Calculated properties

compound & space group & theory & result \\
\hline
Ca2Pt2Sn3 & C2/m, no. 12 & r2SCAN & mean Bader charge (Ca) 1.40 e; mean Bader charge (Pt) -1.50 e; mean Bader charge (Sn) 0.07 e \\
ZrV2O7 & Pa-3 & r2SCAN & bulk over shear modulus 2.39; longitudinal sound speed 6.46 km/s; transverse sound speed 3.34 km/s; mean sound speed 3.74 km/s; Debye temperature 428 K; minimum lattice thermal conductivity 1.1 W/(m K) \\
La2Pd3Si & Fmmm, no. 69 & r2SCAN & interband ε2 (0.5 eV) 66; interband ε2 (0.75 eV) 51; interband ε2 (1 eV) 38; interband ε2 (1.25 eV) 29; interband ε2 (1.5 eV) 21; interband ε2 (2 eV) 12 \\
Rb2Ag2ZrSe2S2 & C2, no. 5 & r2SCAN+rVV10 & distance to the next valence band 0.14 eV \\
La5Pd5Zn2 & C2/m, no. 12 & r2SCAN & mean Bader charge (La) 1.40 e; mean Bader charge (Pd) -1.28 e; mean Bader charge (Zn) -0.30 e \\
Hf7B6CN2 & Cmmm, no. 65 & r2SCAN & mean Bader charge (Hf) 1.75 e; mean Bader charge (B) -1.02 e; mean Bader charge (C) -2.16 e; mean Bader charge (N) -1.99 e \\
Ba2IrPdGa6 & R-3m & r2SCAN & calculated band gap with spin-orbit coupling 0.00 eV \\
BaAl2Se4 & P4/nbm, no. 125 & r2SCAN+rVV10 & nearest neighbours (Al–Se) 2.40 Å; nearest neighbours (Ba–Se) 3.39 Å \\